Calculated properties

At the HSEsol level, Zr2VMn (R-3m) (remark: doubtful: the run may have ended in a false, metastable or unconverged electronic or spin state) shows a volume of 17 Å^3/atom.